| Formula | Symmetry | Functional | Result |
|---|---|---|---|
| trigonal NbTeSe | P3m1 | r²SCAN+rVV10 | L* value 65; a* (CIELAB colour) 5; CIELAB b* 0.00; chroma in the CIE L*a*b* colour space 5 |
| orthorhombic YAuSi | Immm | HSE06 | computed band gap 0.0 eV |
| C8H12O2S | P21 | r²SCAN+rVV10 | V<sub>zz</sub> at the S nucleus -1.88 ×10²¹ V/m²; (V<sub>xx</sub> − V<sub>yy</sub>)/V<sub>zz</sub> at the S site 0.10; S quadrupolar coupling magnitude 3.15 MHz; highest-frequency S NQR line 1.58 MHz |
| monoclinic Tl<sub>3</sub>La<sub>2</sub>ScS<sub>6</sub> | C2/m | r²SCAN+rVV10 | density-of-states mass of conduction electrons 1.5 m₀; effective conduction band density of states (300 K) 4.6e+19 cm⁻³; energy offset of the second conduction band from the first 0.22 eV; hole effective mass 0.41 m₀; m<sub>dh</sub>* 0.44 m₀; N<sub>V</sub> (300 K) 7.3e+18 cm⁻³ |